Calculated properties

According to DFT (PBEsol), a (101) slab of BMg2Pd2Pt4 (thickness ≈ 9 Å, indexed as {111} in the underlying cubic cell, Ag substituted for the outermost Mg) has a mean nearest-neighbour (NN) spacing of 2.230 Å, a vertical distance between the top and bottom atoms of 7.120 Å and a substituent–host nearest-neighbor distance in the film of 2.815 Å.
According to DFT (r2SCAN), Ga2Al5N7 (C2/m) has a unit-cell edge length a of 9.152 Å, a unit-cell edge length b of 4.090 Å and a c-axis length of 6.476 Å.
At the mBEEF level, the (10-11) surface of Ta6Mo (R-3) (8.2 Å film) shows a workfunction of 3.9 eV.
According to DFT (PBEsol), the point defect Hg_Al (next to 6 Al, 1 Co, 1 Cu and 3 Rh) in Al6CoCu2Rh (P3m1, trigonal) (1/18 substitution) has a unit-cell edge length a of 4.079 Å, a c-axis length of 10.12 Å, an average distance from the dopant site to its 11 nearest neighbors of 2.831 Å and a volume change per atom of 1.343 %.
According to hybrid DFT (HSE06), a neutral Cd vacancy (site 4 of 5) in Cd8Se3Te5 (Cm) (32-atom cell) (remark: doubtful: a hybrid seldom loses a moment, so this one has probably kept a false state from its start) has a computed largest gap near EF of 1.333 eV, a computed gap between the highest occupied and lowest unoccupied levels of 0.000 eV, a net magnetic moment of the simulation cell (spin only) of 0.000 μ_B and a maximum atom-resolved spin moment of 0.000 μ_B.
According to MS-PBEl, the point defect Ba_Rb (site 3 of 3) in Ge2KRb3Zn2 (Pm, monoclinic) (1/12 substitution) (remark: doubtful: it includes the strain energy of another functional's geometry) has a substitutional energy of -0.2 eV.
According to DFT (PBEsol), RhTi (P4/mmm, tetragonal) has an electronic DOS in a window of about ±0.4 eV centered on the Fermi energy of 1.140 states/eV per atom.
At the DFT (r2SCAN) level, the point defect C_N (site 2 of 2) in Hf4InN3 (P63/mmc, hexagonal) (1/18 substitution) shows a unit-cell edge length a of 3.213 Å, a c-axis length of 25.37 Å, an average distance from the dopant site to its 6 nearest neighbors of 2.239 Å and a volume change per atom of 0.304 %.
According to PET-OMAD-S (machine-learned potential), Cu2S2SeSn (Cmc21, orthorhombic) has a bulk modulus B0 of 70 GPa.
According to r2SCAN+SOC, a (11-20) slab of AlW2 (P-3m1, trigonal) (film thickness 11.1 Å) has an electronic DOS in a window of about ±0.2 eV centered on the Fermi energy of 0.528 states/eV per atom.
According to MS-PBEl, a (110) slab of Ba2Cl6Sr (Immm, orthorhombic) (film thickness 8.2 Å) has a valence band maximum below the vacuum level of 7.2 eV.
At the BLYP level, a (001) slab of Co4GaSe8 (F-43m, cubic) (film thickness 15.0 Å) shows an electronic DOS in a window of about ±0.2 eV centered on the Fermi energy of 0.501 states/eV per atom.
According to HISS, the point defect As_P in Cu2PS4 (I-42m, tetragonal) (1/8 substitution) (remark: doubtful: it relaxed to a cell whose proportions differ from the given one's by over 8%) has an electronic DOS in a window of about ±0.4 eV centered on the Fermi energy of 0.488 states/eV per atom.
At the optPBE-vdW level, the point defect Ti_Al^{0} in Al2Mo3Ti3 (R32, rhombohedral) (32-atom supercell) shows an electronic DOS in a window of about ±0.4 eV centered on the Fermi energy of 1.105 states/eV per atom.
At the DFT (r2SCAN) level, a neutral Nb vacancy in HfTaNb (P3m1) (27-atom cell, from the pure elements) shows an E_f of 2.3 eV.
At the DFT (PBEsol) level, a (010) slab of Mo2Nb3Ru (~14 Å thick ({110} of the parent cubic lattice)) shows a unit-cell edge length a of 4.492 Å, a unit-cell edge length b of 6.350 Å, a mean nearest-neighbour (NN) spacing of 2.682 Å and a vertical distance between the top and bottom atoms of 11.13 Å.